First-principles data

r2SCAN predicts that MgIn3 (space group Pm-3m) (remark: doubtful) has an average Fermi velocity of 13.32 10⁵ m/s.
LAK predicts that FePdPt2 intermetallic (space group P4/mmm, #123) (remark: doubtful) has an average Fermi velocity of 4.375 10⁵ m/s and a spin polarization P close to the Fermi level of -53.94 %.
optB88-vdW predicts that LaRuZn intermetallic (space group P-6m2, #187) (remark: doubtful) has an average Fermi velocity of 3.285 10⁵ m/s.
r2SCAN predicts that SiSn (space group R-3m, #166) (-1% [0001] uniaxial strain) (remark: doubtful) has an average Fermi velocity of 4.468 10⁵ m/s.
rMS-RPBEl predicts that RhCu3 (space group Pmm2) (remark: doubtful) has an average Fermi velocity of 3.646 10⁵ m/s.
optPBE-vdW gives TaPd2 (space group Immm) (+3.6% biaxial strain in the (001) plane, other dimensions held) an average Fermi velocity of 4.645 10⁵ m/s, an energy difference ΔE with respect to the unstrained lattice of 53.95 meV per atom and a mean biaxial stress (tension positive) of 13.72 GPa.
PBEsol gives Hf2SiGe (space group Amm2, #38) (remark: doubtful) an average Fermi velocity of 4.807 10⁵ m/s.
r2SCAN gives LaTiPd2 (space group P4/mmm) (on the lattice of LaScPd2) (remark: doubtful) an average Fermi velocity of 3.222 10⁵ m/s.
r2SCAN predicts that ZnSn (space group C2/m) (remark: doubtful) has an average Fermi velocity of 13.78 10⁵ m/s.
HSE06 predicts that SnAs (space group P63/mmc) (remark: doubtful) has an average Fermi velocity of 12.58 10⁵ m/s.
HSE12 gives WMoRh2 (space group Cmmm) (remark: doubtful) an average Fermi velocity of 7.760 10⁵ m/s.
PBEsol predicts that Nb2TiNi (space group P4mm) (remark: doubtful) has an average Fermi velocity of 1.897 10⁵ m/s.
mBEEF gives HfRu2Ti intermetallic (space group P4/mmm, #123) (remark: doubtful) an average Fermi velocity of 7.179 10⁵ m/s.
r2SCAN gives AgLa2Y intermetallic (space group I-4m2, #119) (same cell size and shape as MgLa2Y) an average Fermi velocity of 2.367 10⁵ m/s, an intraband plasma frequency ωp (isotropic average) of 3.086 eV, an in-plane Drude plasma frequency of 2.970 eV, an ωp ∥ c of 3.308 eV, a direction-averaged ρλ of 14.14 10⁻¹⁶ Ω m² and a ρλ perpendicular to the c-axis of 15.02 10⁻¹⁶ Ω m².
vdW-DF3-opt2 predicts that PdAg3 intermetallic (space group I4/mmm, #139) (remark: doubtful) has an average Fermi velocity of 10.30 10⁵ m/s.
mBEEF gives CuP (copper phosphide) (space group Cmcm, #63) (same cell size and shape as RuP) (remark: doubtful) an average Fermi velocity of 6.953 10⁵ m/s.
LDA predicts that SnCGe2 (space group P-4m2, #115) (same cell size and shape as SnSiGe2) (remark: doubtful) has an average Fermi velocity of 2.992 10⁵ m/s.
WC predicts that Ca2LaSc intermetallic (space group P4mm, #99) (remark: doubtful) has an average Fermi velocity of 1.542 10⁵ m/s.
rev-vdW-DF2 predicts that Ga2Al intermetallic (space group P4/mmm, #123) has an average Fermi velocity of 10.19 10⁵ m/s.
OFR2 gives AuCu intermetallic (space group Pm-3m, #221) (remark: doubtful) an average Fermi velocity of 10.94 10⁵ m/s.
r2SCAN gives ZrIr2Li intermetallic (space group P4/mmm, #123) (remark: doubtful) an average Fermi velocity of 4.930 10⁵ m/s.
HSE06 gives La2InSi (space group P4/mmm) (on the lattice of La2InGa) (remark: doubtful) an average Fermi velocity of 4.224 10⁵ m/s.
r2SCAN+D3(BJ) predicts that MgZr3 intermetallic (space group I4/mmm, #139) (under biaxial strain of -1.5% in the (001) plane) has an average Fermi velocity of 2.648 10⁵ m/s, an energy difference ΔE with respect to the unstrained lattice of 5.064 meV per atom and a mean biaxial stress (tension positive) of -2.439 GPa.
PBEsol gives Ca2AgCd (space group P4/mmm) (remark: doubtful) an average Fermi velocity of 5.123 10⁵ m/s.
r2SCAN-L gives NiSn2 (space group Fm-3m) (remark: doubtful) an average Fermi velocity of 8.556 10⁵ m/s.
vdW-DF predicts that TiRuNiZn intermetallic (space group Pmmm, #47) (same cell size and shape as ScRuNiZn) has an average Fermi velocity of 3.338 10⁵ m/s and a largest local spin magnetic moment μ_spin of 0.000 μ_B.
LDA predicts that CuAg intermetallic (space group P-3m1, #164) (remark: doubtful) has an average Fermi velocity of 11.38 10⁵ m/s.
MGGAC gives TiPtNiZn intermetallic (space group I-4m2, #119) (-0.75% [100] uniaxial strain) an average Fermi velocity of 1.698 10⁵ m/s.
r2SCAN predicts that HgHf2Ti intermetallic (space group P4/mmm, #123) has an average Fermi velocity of 2.674 10⁵ m/s.
vdW-DF2 predicts that CaCu (space group R-3m) (remark: doubtful) has an average Fermi velocity of 5.079 10⁵ m/s.
HSE12s predicts that TaNbZn2 intermetallic (space group P4/mmm, #123) (remark: doubtful) has an average Fermi velocity of 7.042 10⁵ m/s.
r2SCAN predicts that HfTiMoNi (space group P4mm) (remark: doubtful) has an average Fermi velocity of 3.357 10⁵ m/s.